{"formula": "BaCaScTiO₆", "sg": "F4̄3m", "xc": "PBEsol+U", "density of electronic states g(E) within roughly 0.2 eV on either side of the Fermi level [states/eV per atom]": 0.590}
{"formula": "Mg₃Cd₂HgSe₆", "sg": "P3m1", "case": "at 8 GPa", "xc": "SCAN", "average electron effective mass [mₑ]": 0.15}
{"formula": "Hf₂SnTe₆", "sg": "C2/m", "xc": "AM05", "density of electronic states g(E) within roughly 0.2 eV on either side of the Fermi level [states/eV per atom]": 0.366}
{"formula": "LiZrRhPb", "sg": "F4̄3m", "xc": "PET-OMat-S (machine-learned potential)", "volume [Å3/atom]": 17.7}
{"formula": "iron monosilicide", "sg": "P6/mmm", "xc": "PBEsol+DMFT", "highest long-lived on-site d-electron moment in the paramagnetic (PM) phase [μB]": 0.792, "instantaneous d-shell moment (maximum over sites) [μB]": 1.796, "quasiparticle mass enhancement 1/Z": 2.137}
{"formula": "MgCd3S4", "sg": "R-3m", "xc": "r²SCAN", "Voigt–Reuss–Hill shear modulus [GPa]": 41.51, "E_Hill [GPa]": 106.6, "c11 [GPa]": 137.9, "c12 [GPa]": 53.45, "c13 [GPa]": 55.10}
{"formula": "Fe₄CuAl₅", "sg": "P4/mmm", "xc": "MACE-MPA-0 (machine-learned potential)", "volume [Å3/atom]": 11.9}
{"formula": "RuCo₂NiAl₄", "sg": "P4/mmm", "case": "+1.2% biaxial strain in the (100) plane", "xc": "HSE03", "computed VBM–CBM gap [eV]": 0.00}
{"formula": "TiMoS₂Te₂", "sg": "P3m1", "xc": "r²SCAN+D3(BJ)", "formation energy from the elements [eV per atom]": -0.83}
{"formula": "MgHgZn₃Se₅", "sg": "Imm2", "xc": "rSCAN", "remark": "doubtful: it includes the strain energy of another functional's geometry", "formation energy from the elements [eV per atom]": -0.83}
{"formula": "Ti₄CoSe₈", "sg": "C2/m", "xc": "PET-OMat-S (machine-learned potential)", "volume [Å3/atom]": 20.0}
{"formula": "Hf₅As₄", "sg": "I4/m", "xc": "BEEF-vdW", "density of electronic states g(E) within roughly 0.2 eV on either side of the Fermi level [states/eV per atom]": 0.577}
{"formula": "Ba₅Bi₂OTe", "sg": "P4/mmm", "xc": "r²SCAN", "c13 [GPa]": 17.32, "c33 [GPa]": 58.37, "c44 [GPa]": 15.16, "Poisson's ratio (Voigt–Reuss–Hill average)": 0.254, "longitudinal wave speed c_L in a polycrystal [km s⁻¹]": 3.176, "isotropic aggregate V_S [km s⁻¹]": 1.824}
{"formula": "ScIn₅B₂N₈", "sg": "P3m1", "xc": "TM", "computed VBM–CBM gap [eV]": 0.20}
{"formula": "Ag₃Pd₂Sn", "sg": "C2", "case": "at 10 GPa", "xc": "r²SCAN", "density of electronic states g(E) within roughly 0.2 eV on either side of the Fermi level [states/eV per atom]": 0.304}
{"formula": "As₂STe₂", "sg": "R3̄m", "xc": "optB88-vdW", "remark": "doubtful", "harmonic mean of the directional hole effective masses [mₑ]": 0.304}
{"formula": "Y2FeCoGe4", "sg": "C2", "case": "+0.75% biaxial strain in the (001) plane", "xc": "GGA-PBEsol", "density of electronic states g(E) within roughly 0.4 eV on either side of the Fermi level [states/eV per atom]": 0.732, "energy relative to the unstrained structure [meV atom⁻¹]": 0.884, "avg. in-plane stress (+ = tension) [GPa]": 1.094}
{"formula": "monoclinic benzene (C₆H₆)", "case": "-3% biaxial strain in the (001) plane", "xc": "PBEsol+D3(BJ)", "average electron effective mass [mₑ]": 1.65}
{"formula": "TaCuSi", "sg": "P63/mmc", "xc": "r²SCAN", "formation energy from the elements [eV per atom]": -0.24}
{"formula": "beryllium ferrite", "sg": "Pnma", "xc": "PBE+U", "volume [Å3/atom]": 9.7}
{"formula": "InAlTe₂", "sg": "I4̄2d", "xc": "HSE", "computed VBM–CBM gap [eV]": 1.80}
{"formula": "Ba₂PdAu₃Ga₄", "sg": "P4̄m2", "xc": "PET-OMat-S (machine-learned potential)", "remark": "without LO-TO splitting", "ω_max(Γ) [cm⁻¹]": 167}
{"formula": "CuWO₃F₂", "sg": "P2₁/m", "case": "at 4 GPa", "xc": "GGA-PBEsol", "largest atomic spin magnetic moment [μB]": 0.681}
{"formula": "Rb3SbF6", "sg": "R3", "case": "+2% biaxial strain in the (0001) plane", "xc": "r²SCAN", "average electron effective mass [mₑ]": 1.20}
{"formula": "cadmium aluminate", "sg": "P2₁/m", "xc": "HSEsol", "computed lowest direct band-gap energy E_dir [eV]": 4.178}
{"formula": "Pd₅CuAg₄", "sg": "P4/mmm", "xc": "GGA-PBEsol", "formation energy from the elements [eV per atom]": -0.05}
{"formula": "Pb₄Sn₃S₇", "sg": "Imm2", "case": "-1.5% uniaxial strain along [100]", "xc": "r²SCAN", "unit-cell edge length a [angstrom]": 4.113, "lattice parameter b [angstrom]": 5.914, "unit-cell parameter c [angstrom]": 29.51, "theoretical density [g/cm³]": 6.521, "average nearest-neighbour interatomic distance [angstrom]": 2.917, "shortest Pb nearest-neighbour distance [angstrom]": 2.943}
{"formula": "Ag2CdSTe", "sg": "P3m1", "xc": "LDA", "computed VBM–CBM gap [eV]": 0.00}
{"formula": "SnC2N4", "sg": "Pn-3m", "xc": "HSE", "volume [Å3/atom]": 27.5}
{"formula": "W₄IrPt₃", "sg": "Fmm2", "xc": "SG4", "formation energy from the elements [eV per atom]": -0.29}
{"formula": "Co2Ir6Ni", "sg": "Fmmm", "xc": "r²SCAN", "net magnetization [μB/atom]": 0.48}
{"formula": "Ba₄PbO₅", "sg": "I4", "xc": "WC", "computed lowest direct band-gap energy E_dir [eV]": 2.628}